Calculated properties

## MoW2Ta3 (Cmmm, no. 65)
r²SCAN results
elastic constant C44: 62.8 GPa
elastic constant C55: 62.3 GPa
elastic constant C66: 95.6 GPa

## AlZnAu (Fddd, no. 70)
r²SCAN results
elastic constant C11: 138 GPa
elastic constant C12: 80.4 GPa
elastic constant C13: 101 GPa
elastic constant C22: 141 GPa
elastic constant C23: 90.0 GPa
elastic constant C33: 123 GPa

## PtMgSr3O6 (R-3c, no. 167)
r²SCAN results
elastic constant C11: 207 GPa
elastic constant C12: 78.0 GPa
elastic constant C13: 62.7 GPa
elastic constant C33: 254 GPa
elastic constant C44: 61.3 GPa
elastic constant C14: 7.6 GPa

## MnLaF7 (P21/c, no. 14)
r2SCAN+U results
elastic constant C44: 49.4 GPa
elastic constant C55: 36.9 GPa
elastic constant C66: 31.1 GPa
elastic constant C15: 17.5 GPa
elastic constant C25: -12.4 GPa
elastic constant C35: 7.5 GPa

## ordered CaGa1.5Al0.5 (Cm, no. 8)
r²SCAN results
elastic constant C46: 3.0 GPa

## CrCuBaSe3 (P21/m, no. 11)
r²SCAN results
elastic constant C46: -1.0 GPa

## C20H17N3O3 (P1, no. 1)
r2SCAN+rVV10 results
elastic constant C44: 3.0 GPa
elastic constant C55: 7.7 GPa
elastic constant C66: 8.1 GPa
elastic constant C14: -0.1 GPa
elastic constant C15: -3.5 GPa
elastic constant C16: 3.7 GPa

## GeIrS4 (C2/m, no. 12)
r2SCAN+rVV10 results
elastic constant C44: 66.2 GPa
elastic constant C55: 10.6 GPa
elastic constant C66: 3.9 GPa
elastic constant C15: 3.3 GPa
elastic constant C25: -14.8 GPa
elastic constant C35: -23.3 GPa

## RhErB4 (Pbam, no. 55)
r²SCAN results
elastic constant C11: 487 GPa
elastic constant C12: 114 GPa
elastic constant C13: 109 GPa
elastic constant C22: 485 GPa
elastic constant C23: 113 GPa
elastic constant C33: 407 GPa

## Ni3Si (Fm-3m, no. 225)
r²SCAN results
remark: elastically unstable
elastic constant C11: 220 GPa
elastic constant C12: 244 GPa
elastic constant C44: 130 GPa

## Sn2Mg6Si (Immm, no. 71)
r²SCAN results
elastic constant C44: 43.0 GPa
elastic constant C55: 36.1 GPa
elastic constant C66: 41.3 GPa

## γ-PbGe4O9
r²SCAN results
elastic constant C46: -15.9 GPa

## Al12Mg17 (I-43m, no. 217)
r²SCAN results
elastic constant C11: 104 GPa
elastic constant C12: 29.7 GPa
elastic constant C44: 22.0 GPa

## C6H8GdNO9S (P-1, no. 2)
r2SCAN+rVV10 results
elastic constant C45: 1.1 GPa
elastic constant C46: -0.9 GPa
elastic constant C56: 2.3 GPa

## PtRu6Nb5 (Immm, no. 71)
r²SCAN results
elastic constant C44: 87.8 GPa
elastic constant C55: 111 GPa
elastic constant C66: 75.0 GPa

## MgScNb2N4 (P2/m)
r²SCAN results
elastic constant C46: 33.2 GPa

## In2Te3 (Cc, no. 9)
r2SCAN+rVV10 results
elastic constant C46: 0.1 GPa

## LaTaO4 (P2/c)
r²SCAN results
elastic constant C11: 263 GPa
elastic constant C12: 99.0 GPa
elastic constant C13: 128 GPa
elastic constant C22: 178 GPa
elastic constant C23: 95.1 GPa
elastic constant C33: 272 GPa

## CuMoTeO6 (P21212)
r2SCAN+rVV10 results
elastic constant C11: 177 GPa
elastic constant C12: 74.8 GPa
elastic constant C13: 38.2 GPa
elastic constant C22: 134 GPa
elastic constant C23: 16.4 GPa
elastic constant C33: 86.8 GPa

## CoBa2B6O12 (R-3, no. 148)
r2SCAN+U results
elastic constant C11: 182 GPa
elastic constant C12: 48.9 GPa
elastic constant C13: 36.6 GPa
elastic constant C33: 78.6 GPa
elastic constant C44: 15.2 GPa
elastic constant C14: -8.4 GPa

## hexagonal In2ZnS4 (P-3m1, no. 164)
r2SCAN+rVV10 results
elastic constant C11: 102 GPa
elastic constant C12: 44.2 GPa
elastic constant C13: 17.8 GPa
elastic constant C33: 40.0 GPa
elastic constant C44: 7.8 GPa
elastic constant C14: -2.0 GPa

## Pd5Nb (Cmmm, no. 65)
r²SCAN results
elastic constant C11: 272 GPa
elastic constant C12: 162 GPa
elastic constant C13: 157 GPa
elastic constant C22: 268 GPa
elastic constant C23: 155 GPa
elastic constant C33: 275 GPa

## AlBiBa2O6 (Fm-3m, no. 225)
r²SCAN results
elastic constant C11: 237 GPa
elastic constant C12: 101 GPa
elastic constant C44: 116 GPa

## Cd2Tl3I7 (Pbam, no. 55)
r2SCAN+rVV10 results
elastic constant C44: 10.6 GPa
elastic constant C55: 9.6 GPa
elastic constant C66: 7.4 GPa